DFT results

Formula  Space group  Method  Atomic volume [A^3/atom]
Fe3 Ni1  Fm-3m, no. 225  DFT-r2SCAN  11.6